Calculated properties

compound	symmetry	case	method	remark	result
tetragonal Hg2Cd2ZnSe5	I-4m2	Zn self-interstitial	a hydrogen-like model (on r2SCAN+rVV10's band mass)	a hydrogen-like estimate	defect's donor level by DD-RSH-CAM, below the conduction-band bottom 0.00 eV; defect's deepest level by DD-RSH-CAM, from the nearer band edge 0.02 eV
cubic perovskite SrTiO3	-	F at an interstitial site	the study of a defect in DD-RSH-CAM (with r2SCAN's lattice and size correction)	-	defect's donor level by DD-RSH-CAM, below the conduction-band bottom 1.54 eV; defect's acceptor level by DD-RSH-CAM, above the valence-band top 2.72 eV; defect's deepest level by DD-RSH-CAM, from the nearer band edge 1.54 eV
monoclinic Li3PaS4	P2/c	W substitutional on Pa	the study of a defect in DD-RSH-CAM (with r2SCAN's lattice and size correction)	-	defect's donor level by DD-RSH-CAM, below the conduction-band bottom 1.86 eV; defect's acceptor level by DD-RSH-CAM, above the valence-band top 2.09 eV; defect's deepest level by DD-RSH-CAM, from the nearer band edge 1.71 eV
beta-GaSe	-	P at an interstitial site	the study of a defect in DD-RSH-CAM (with r2SCAN+rVV10's lattice and size correction)	-	defect's donor level by DD-RSH-CAM, below the conduction-band bottom 1.77 eV; defect's acceptor level by DD-RSH-CAM, above the valence-band top 0.89 eV; defect's deepest level by DD-RSH-CAM, from the nearer band edge 0.89 eV